DFT results

compound & space group & case & method & result \\
\hline
RhPS & P213 & at 600 K & DFT-r2SCAN & lattice thermal conductivity (kL) 19 W m-1 K-1; phonon thermal conductivity of the isotopically pure crystal 20 W m-1 K-1; polycrystalline lattice thermal conductivity (100 nm grain size) 11 W m-1 K-1; phononic thermal diffusivity 7.5 mm²/s; CV 2.60 MJ/(m³ K); mode-heat-capacity-weighted average anharmonic linewidth as a percentage of frequency 0.62 \\
Tl3SbS4 & P-1 & - & r2SCAN+SOC & S (undoped, τ ∝ 1/DOS, 900 K) -738 μV/K \\
Dy6FeTe2 & P-62m & - & r2SCAN+rVV10 & mean phonon frequency ⟨ω⟩ for Dy atoms 90 cm^-1; mean phonon frequency ⟨ω⟩ for Fe atoms 147 cm^-1; mean phonon frequency ⟨ω⟩ for Te atoms 107 cm^-1 \\
Zn4Be3Si3O12S & P-43n & - & DFT-r2SCAN & vibrational frequency with the highest IR intensity 916 cm^-1; intensity of the strongest IR band 4852 km/mol; total IR intensity 15677 km/mol; ωLO,max 1034 cm^-1 \\
Ag2SiP2 & I-42d & - & DFT-r2SCAN & per-axis rms displacement of Ag atoms from equilibrium at 298 K 0.145 Å; per-axis rms displacement of Si atoms from equilibrium at 298 K 0.082 Å; per-axis rms displacement of P atoms from equilibrium at 298 K 0.091 Å \\
Ga5O7(OH) & P63mc & - & DFT-r2SCAN & highest electromechanical coupling k² in the thickness-shear mode 2.9 %; maximum e31,f 0.50 C m⁻²; maximum energy harvesting figure of merit 2.5 GPa \\
Be2Si2As3P & C2 & at 600 K & DFT-r2SCAN & intragranular κ_lat along the a axis (grain size 100 nm) 14 W m-1 K-1; lattice thermal conductivity along the b axis within a single 100 nm grain 13 W m-1 K-1; c-axis κph within one 100 nm crystallite 13 W m-1 K-1 \\
RbTaWO6 & Ima2 & - & DFT-r2SCAN & highest phonon frequency ω_max 975 cm^-1; maximum ωLO(Γ) 975 cm^-1; average phonon frequency 348 cm^-1; first-moment Debye temperature 668 K; max. phononic bandgap width 34 cm^-1; zero-point energy (ZPE) 64.7 meV per atom \\